First-principles data

| crystal | space group | case | measured | method | theoretical Eg^dir [eV] |
|---|---|---|---|---|---|
| hexagonal WS₂ | #187 | at 1 GPa | WS2 (phase not stated) at ambient pressure: smallest direct gap = 2.06 eV (77 K, A exciton transition energy, exciton binding not added) | HSE06+D3 | 2.386 |